Calculated properties

We ran rev-vdW-DF2 on WSbI in P-6m2 (at 3 GPa) and found that its relative volume variation is -4.912 %.